r2SCAN+rVV10 run on H-terminated Si0.5Ge0.5(100)-(2×1) (one H per dimer atom), reaction Si-H* + GeCl4 → Si-Cl* + GeHCl3, surface cell area 1.22 nm² (remark: one random arrangement of the alloy) finished: Si-Cl distance at the transition state (a bond that the reaction forms) = 2.73 Å, Ge-H distance at the transition state (a bond that the reaction forms) = 1.66 Å, Si-H distance at the transition state (a bond that the reaction breaks) = 1.69 Å, lower bound on the transition state's imaginary frequency = 143 cm-1